GdAgMg8Hg22Te32 (Cm, monoclinic) | r²SCAN+rVV10 (remark: the magnetic order is undecided) | net spin moment: 0.11 μB/atom
Mg3Si4O10(OH)2 (P-1, triclinic) | r2SCAN | net spin moment: 0.00 μB/atom
WIr4Pb (I4/mmm, tetragonal) | r2SCAN | net spin moment: 0.00 μB/atom
Y3C (Immm, orthorhombic) | rev-vdW-DF2 | net spin moment: 0.00 μB/atom
TmZrGa4 (I-4m2, tetragonal) | r2SCAN (remark: 4f moments left out) | net spin moment: 0.00 μB/atom
NdCdAsO (R-3m, rhombohedral) | r2SCAN (remark: 4f moments left out) | net spin moment: 0.00 μB/atom
Rb2Ni2(SO4)3 (P2_13, cubic) | r²SCAN+U (remark: the magnetic order is undecided) | net spin moment: 0.00 μB/atom
Sb2TeSe2 (P2_1/c, monoclinic) | r²SCAN+rVV10 | net spin moment: 0.00 μB/atom